At the GGA-PBEsol level, MgZnHfO4 (space group Imma, No. 74) shows a mean electron effective mass of 0.36 m_e.
At the PET-MAD-S 1.6 (machine-learned potential) level, SrGeBr6 (space group Fm-3m, No. 225) shows a volume of 41 Å³/atom.
At the SevenNet-0 (machine-learned potential) level, Y2ZnIn3 (space group Cm) shows a volume of 24 Å³/atom.
According to MACE-MPA-0 (machine-learned potential), MgSc2Pd3 (space group P4/mmm, No. 123) (pressure: 5 GPa) has a volume of 17 Å³/atom.
At the GGA-PBEsol level, Cs4CuBr3 (space group Cmmm) shows a volume of 47 Å³/atom.
At the GGA-PBEsol level, Al6As5Sb (space group P3m1) (remark: doubtful) shows a mean electronic relative permittivity of 9.987, a mean lattice thermal conductivity at 300 K of 29.63 W/(m K), a lattice thermal conductivity across the c axis at 300 K of 35.14 W/(m K), a lattice thermal conductivity along the c axis at 300 K of 18.61 W/(m K), a mean lattice thermal conductivity at 300 K with a single isotope of each element of 29.81 W/(m K) and a long-wavelength refractive index (mean over directions) of 3.160.
According to HSE, MoTi (space group Pm-3m, No. 221) has a density of states within about 0.2 eV of the Fermi level of 1.498 states/eV per atom and a mean Fermi velocity of 4.935 10⁵ m/s.
According to GGA-PBEsol, CsRbGa2O4 (space group I-4, No. 82) has a hole mass (harmonic mean over directions) of 2.179 m_e, a shear modulus (Hill average) of 26.87 GPa, a Young's modulus (Hill average) of 71.39 GPa, an elastic constant C11 of 137.0 GPa, an elastic constant C12 of 40.18 GPa and an elastic constant C13 of 56.05 GPa.